r2SCAN+rVV10 run on hexagonal ordered Cs2.5K0.5Bi (space group P-6m2) finished: formation enthalpy = -0.52 eV per atom
r2SCAN+U run on monoclinic RbMn3FeO8 (space group Cm) finished: formation enthalpy = -1.89 eV per atom
r²SCAN run on orthorhombic NiPdAu (space group Cmcm) finished: formation enthalpy = 0.00 eV per atom
r2SCAN+rVV10 run on monoclinic Cs2HgI2Br2 (space group P21/m) finished: formation enthalpy = -1.33 eV per atom
r2SCAN+rVV10 run on rhombohedral PbAt2 (space group R-3m) finished: formation enthalpy = -0.57 eV per atom
r²SCAN run on orthorhombic MoPt2Cu (space group Pmmm) finished: formation enthalpy = -0.24 eV per atom
r²SCAN run on hexagonal Ni2HfGa (space group P63/mmc) finished: formation enthalpy = -0.61 eV per atom
r²SCAN run on tetragonal Sc4Pd5Zn (space group P4/mmm) finished: formation enthalpy = -0.85 eV per atom
r²SCAN run on tetragonal Nb2PdCu (space group P4/mmm) finished: formation enthalpy = -0.11 eV per atom
r2SCAN+rVV10 run on SrSnI4 (space group C2/m) finished: formation enthalpy = -1.22 eV per atom
r2SCAN+rVV10 run on orthorhombic POCl3 (space group Pnma) finished: formation enthalpy = -1.27 eV per atom [experiment: POCl3 (phase not stated): formation enthalpy = -628.9 kJ/mol (298 K)]
r2SCAN+U run on rhombohedral Rb2Mg3NpF12 (space group R-3m) finished: formation enthalpy = -3.67 eV per atom
r²SCAN run on cubic CuGaAl (space group F-43m) finished: formation enthalpy = -0.17 eV per atom
r2SCAN+rVV10 run on C9H10BrNO4S (space group P-1) finished: formation enthalpy = -0.31 eV per atom
r2SCAN+rVV10 run on monoclinic Sn3Te2S2 (space group C2/m) finished: formation enthalpy = -0.33 eV per atom
r2SCAN+rVV10 run on orthorhombic Cs2PaS3 (space group Cmcm) finished: formation enthalpy = -1.69 eV per atom
r²SCAN run on monoclinic Na21Ba14CaN6 (space group C2/m) finished: formation enthalpy = -0.30 eV per atom
r²SCAN run on orthorhombic HfCrB4 (space group Cmmm) finished: formation enthalpy = -0.69 eV per atom
r2SCAN+U run on monoclinic Ag7V16O40 (space group Cm) finished: formation enthalpy = -2.05 eV per atom
r2SCAN+U run on rhombohedral Ca2DyUO6 (space group R3) finished: formation enthalpy = -3.61 eV per atom
r²SCAN run on monoclinic Co2Ir (space group Cm) finished: formation enthalpy = 0.02 eV per atom
r²SCAN run on monoclinic Sr2Co2P2N (space group C2/m) finished: formation enthalpy = -0.82 eV per atom
r²SCAN run on monoclinic V2Cr8Fe (space group C2/m) finished: formation enthalpy = 0.07 eV per atom
r²SCAN run on Zr4Zn3 (space group I4/mmm) finished: formation enthalpy = -0.18 eV per atom